Computed values

[HSE06] C (Fd-3m), As on C's site next to interstitial C, charge 0, spin 1/2, about Cs symmetry, nucleus: C with 4 C at 1.38 to 1.55 Å, 1.38 Å from the atom with the most spin (remark: its atoms moved far from the named sites): ¹³C Fermi contact term a = -24.4 MHz, b(¹³C) (where A∥ = a + 2b) = -1.79 MHz, integrated spin magnetization in the atom's Voronoi volume = 0.002 electrons, net s-electron spin within the atom's projector augmented-wave sphere = -0.004 electrons, site-projected net spin of p character (PAW sphere) = -0.015 electrons